DFT results

Formula & Space group & Case & Functional & Remark & Result \\
\hline
MoSi2-type Ti₂Zn & I4/mmm, #139 & cell and coordinates from the r²SCAN meta-GGA & DFT (r2SCAN) & - & Sharvin conductance per unit area through the (001) plane 0.581 ×10¹⁵ S/m²; Sharvin conductance per unit area through the (100) plane 0.725 ×10¹⁵ S/m²; Sharvin conductance per unit area through the (110) plane 0.717 ×10¹⁵ S/m²; Sharvin conductance per unit area through the (101) plane 0.716 ×10¹⁵ S/m²; Sharvin conductance per unit area through the (111) plane 0.716 ×10¹⁵ S/m² \\
gas-phase dissociative electron attachment e⁻ + GeHEt2 → GeHEt + C2H5⁻ & - & - & B2GP-PLYP-D3(BJ)//ωB97X-D3(BJ) & not checked against measurements & thermodynamic threshold (T = 0 K) 2.31 eV \\
cubic Si & Fd3̄m, #227 & O_Si at the (111) intrinsic stacking fault, net charge 0 e & PBEsol on rescaled r2SCAN geometries (VASP) & not checked against measurements & E_seg at the site nearest the fault plane, negative for binding -0.048 eV \\
aqueous-phase rupture of the Si–O linkage by the OH⁻ ion in hafnium silicate modeled as the cluster Si(OH)₃-OHf(OH)₃ & - & 1 M etchant, 3 more waters treated explicitly, associative channel & LC-ωPBE-D3(BJ)/SMD//B3LYP-D4 & this method missed its lab check; the metal has fewer neighbors than in many solids, so may react far more easily than its film; the metal may hold too few waters; forms with a further bridge, which can be much lower, were left out & largest free energy barrier at 25 °C measured from the reactants or any preceding minimum 80.9 kJ mol⁻¹; log10 of the pseudo-first-order Eyring rate constant per bond in s⁻¹ at 25 °C and 1 mol/L etchant -1.4 \\